First-principles data

VSnS2Se2 (Pm, no. 6), ultrathin sheet, N = 2 layers by r2SCAN => total magnetic moment per atom 0.18 μB/atom